DFT results

Within r2SCAN meta-GGA, ZrGeSi(010) surface (space group Cmcm, orthorhombic) is found to have a surface energy per unit area of 1.3 J/m2. Within r2SCAN meta-GGA, CaAg2Se2 (space group P-3m1, trigonal) is found to have an average volume per atom of 23 A^3/atom. Within r2SCAN+rVV10, the (001) surface of CrCd4In7Sn4As16 (space group I-4) is found to have a surface energy per unit area of 0.8 J/m2. Ti5VC4 (space group C2/m, monoclinic) was studied in r2SCAN meta-GGA, where its mass per unit volume equals 4.79 g/cm3 and its electronic DOS g(EF) equals 0.555 per eV per atom.